Calculated properties

## Al₄InScN₆ [Cm], +3% biaxial strain in the (001) plane
CHGNet 0.3.0+D3(BJ) (machine-learned potential) results
E(ε) − E(0): 14.92 meV atom⁻¹
mean in-plane stress (negative in compression): 6.089 GPa

## GaS, freestanding sheet, +1% uniaxial strain in its plane, at right angles to a shortest lattice vector, other dimensions held
RPBE results
E(ε) − E(0): 0.668 meV atom⁻¹
uniaxial stress (tension positive): 0.699 N/m

## Cu₃LaBa₂O₇ [Pmmm], +2% biaxial strain in the (001) plane, other dimensions held
PET-MAD-S 1.6 (machine-learned potential) results
E(ε) − E(0): 10.48 meV atom⁻¹
mean in-plane stress (negative in compression): 5.830 GPa

## 4H-Ge, +3.6% shear strain between [1-100] and [11-20]
r2SCAN results
E(ε) − E(0): 5.261 meV atom⁻¹
shear stress: 2.049 GPa

## Al₂Ga₄P₃As₃ [P3m1], +1% uniaxial strain along [11-20], other dimensions held
GFN1-xTB (tight binding) results
E(ε) − E(0): 0.754 meV atom⁻¹
σ (uniaxial, tension positive): 1.079 GPa

## ordered Hg₀.₂Zn₀.₈S₀.₆Se₀.₄ [Cm], +2% biaxial strain in the (0001) plane, other dimensions held
Stillinger-Weber (force field) results
E(ε) − E(0): 8.882 meV atom⁻¹
mean in-plane stress (negative in compression): 3.195 GPa

## Al₂YLaO₆ [R32], +5.4% shear strain between [1-100] and [0001]
PBE results
E(ε) − E(0): 7.611 meV atom⁻¹
shear stress: 5.087 GPa

## ordered In₀.₅Ga₀.₅P [P3m1], -2% uniaxial strain along [1-100]
PBE results
E(ε) − E(0): 3.033 meV atom⁻¹
σ (uniaxial, tension positive): -2.006 GPa

## Ta₂ScLuO₈ [P2], +1.6% biaxial strain in the (001) plane
PBE results
remark: doubtful
E(ε) − E(0): 4.973 meV atom⁻¹

## ordered Mo₀.₅W₀.₅O₃ [P4mm], -2.4% uniaxial strain along [110]
PET-OMat-S (machine-learned potential) results
E(ε) − E(0): 12.22 meV atom⁻¹
σ (uniaxial, tension positive): -11.30 GPa

## SiO2 [P6422], +1% uniaxial strain along [11-20]
non-SCC DFTB (tight binding) results
E(ε) − E(0): 0.501 meV atom⁻¹
σ (uniaxial, tension positive): 1.246 GPa

## WSiGe [P3₂12], +0.75% uniaxial strain along [0001]
PBEsol results
E(ε) − E(0): 0.733 meV atom⁻¹
σ (uniaxial, tension positive): 2.231 GPa

## Fe2O3 [R-3c], +2% uniaxial strain along [11-20], other dimensions held
CHGNet 0.3.0 (machine-learned potential) results
E(ε) − E(0): 2.697 meV atom⁻¹
σ (uniaxial, tension positive): 4.030 GPa

## Ni₃Co₃Fe₂ [Pmmm], +4.5% biaxial strain in the (001) plane, other dimensions held
MEAM (force field) results
E(ε) − E(0): 55.18 meV atom⁻¹
mean in-plane stress (negative in compression): 15.61 GPa

## monoclinic ZrO2 [P21/c], +1.5% biaxial strain in the (001) plane, other dimensions held
PBE results
E(ε) − E(0): 7.316 meV atom⁻¹
mean in-plane stress (negative in compression): 6.672 GPa

## ZrSi₂O₆ [C2], +1.2% uniaxial strain along [010]
PET-MAD-S 1.6 (machine-learned potential) results
E(ε) − E(0): 0.337 meV atom⁻¹
σ (uniaxial, tension positive): 0.579 GPa

## HgVLu [Fmm2], -2% biaxial strain in the (010) plane
PBEsol results
remark: doubtful
E(ε) − E(0): 11.00 meV atom⁻¹

## ordered Hf₀.₅Ti₁.₅N [Pmn2₁], +2.4% biaxial strain in the (001) plane
PET-OMAD-S (machine-learned potential) results
E(ε) − E(0): 11.12 meV atom⁻¹
mean in-plane stress (negative in compression): 6.353 GPa

## HfS₂, freestanding sheet, +2.25% biaxial strain in its plane
SevenNet-0 (machine-learned potential) results
E(ε) − E(0): 9.907 meV atom⁻¹
average in-plane stress (tensile positive): 1.768 N/m

## ordered PtGe₀.₅Si₀.₅ [Pmn2₁], -1% biaxial strain in the (010) plane
PW91 results
remark: doubtful: it includes the strain energy of another functional's geometry
E(ε) − E(0): 7.501 meV atom⁻¹

## ordered In₀.₇₅Al₀.₂₅P [R3m], +1% biaxial strain in the (0001) plane
PBEsol results
E(ε) − E(0): 2.160 meV atom⁻¹
mean in-plane stress (negative in compression): 1.441 GPa

## Zn₃CdMg₂O₆ [Cm], -0.5% biaxial strain in the (001) plane
MACE-MPA-0 (machine-learned potential) results
E(ε) − E(0): 0.215 meV atom⁻¹
mean in-plane stress (negative in compression): -0.534 GPa

## La2Mn3Ir3Ge4 [P2/m], +1.5% biaxial strain in the (001) plane
PBEsol results
remark: doubtful
E(ε) − E(0): 6.012 meV atom⁻¹

## AuTe2I [Pmma], +1.5% uniaxial strain along [001]
r2SCAN results
E(ε) − E(0): 0.798 meV atom⁻¹
σ (uniaxial, tension positive): 0.545 GPa